Calculated properties

cadmium chromium selenide in I41/amd, gold atom occupying a cadmium lattice site (Au_{Cd}), 1-in-4 replacement / r2SCAN (remark: doubtful: the moment doesn't fit the electron count, so bands are partly filled on this k-mesh) / total spin magnetic moment of the cell 23.18 μ_B / largest local spin magnetic moment μ_spin 3.164 μ_B
orthorhombic tridymite (SiO2) in C2221, Ga substituting for Si, 25% Ga / PBEsol+D3 / total spin magnetic moment of the cell 1 μ_B / largest local spin magnetic moment μ_spin 0.198 μ_B
α-LiH2N, neutral hydrogen vacancy defect (v_{H}) (site 1 of 2), supercell of 32 atoms / PBE / total spin magnetic moment of the cell 1 μ_B / largest local spin magnetic moment μ_spin 0.949 μ_B
cubic barium stannate, neutral tin vacancy defect (v_{Sn}), supercell of 35 atoms / r2SCAN / total spin magnetic moment of the cell 4 μ_B / largest local spin magnetic moment μ_spin 0.420 μ_B
Sr2ZrTiO6 in I4/m, N substituting for O (6-fold site), 16.7% N / LDA+U / total spin magnetic moment of the cell 1 μ_B / largest local spin magnetic moment μ_spin 0.612 μ_B
α-PbO2-type titanium dioxide, phosphorus atom occupying an oxygen lattice site (P_{O}), 1-in-16 replacement / WC / total spin magnetic moment of the cell 1 μ_B / largest local spin magnetic moment μ_spin 0.208 μ_B
LuF3 in P-3m1, Sr substituting for Lu, 1 in 9 / PBE (remark: doubtful) / total spin magnetic moment of the cell 0.162 μ_B / largest local spin magnetic moment μ_spin 0.050 μ_B
InBiPBr, sulfur atom occupying a bromine lattice site (S_{Br}) in a sheet, in-plane strain εxx = εyy = +2%, 11.1% S / revTPSS (remark: doubtful) / total spin magnetic moment of the cell 0.484 μ_B / largest local spin magnetic moment μ_spin 0.073 μ_B
Sc2GaAlO6 in Cm, chlorine atom occupying an oxygen lattice site (Cl_{O}) (next to 1 Al, 1 Ga and 2 Sc), 1-in-24 replacement / r²SCAN+D3(BJ)-ATM / total spin magnetic moment of the cell 1 μ_B / largest local spin magnetic moment μ_spin 0.203 μ_B
Ba2TiPbO6 in Fm-3m, Rb substituting for Ba, 1 in 6 / PBE (remark: doubtful) / total spin magnetic moment of the cell 0.352 μ_B / largest local spin magnetic moment μ_spin 0.034 μ_B
Ge3Si3N8 in Cc, boron atom occupying a germanium lattice site (B_{Ge}) (site 1 of 3), 1-in-6 replacement / PBEsol (remark: doubtful) / total spin magnetic moment of the cell 0.371 μ_B / largest local spin magnetic moment μ_spin 0.045 μ_B
manganese thiochromite in I41/amd, neutral chromium-on-manganese antisite defect (Cr_{Mn}), supercell of 28 atoms / HSE06 (remark: doubtful) / total spin magnetic moment of the cell 43 μ_B